Calculated properties

At the r2SCAN ΔSCF level, a silicon substitutional on zirconium neighboring a chlorine substitutional on oxygen in m-ZrO2 (charge -1, on the O site with 3 Zr at 2.05 to 2.16 Å, atom: Zr with 6 O at 2.09 to 2.33 Å and 1 Cl at 2.76 Å, 2.8 Å from the defect) (remark: such values missed their lab check, which had only other elements) shows a core-level Zr 3d binding-energy shift (relative to the perfect crystal) of -0.47 eV, an initial-state part of the Zr 3d shift (relative to the perfect crystal) of -0.06 eV and a final-state (screening) part of the Zr 3d shift (relative to the perfect crystal) of -0.41 eV.
According to r2SCAN ΔSCF on HSE06 geometries, a Zr atom (bonded to 6 O at 2.02 to 2.32 Å; 2.2 Å from the defect's centre; 6.3 Å into the orthorhombic Hf0.5Zr0.5O2 from the interface) at an O vacancy (charge 0; 4.5 Å into the orthorhombic Hf0.5Zr0.5O2 from the interface) in a stack of orthorhombic Hf0.5Zr0.5O2(100)/amorphous SiO2 stack (remark: atoms' shifts narrowly missed their lab check; one small model of the interface; the alloy is an ordered stand-in) has a core-level Zr 3d binding-energy shift (relative to the mean line inside the orthorhombic Hf0.5Zr0.5O2 without the defect) of -0.85 eV.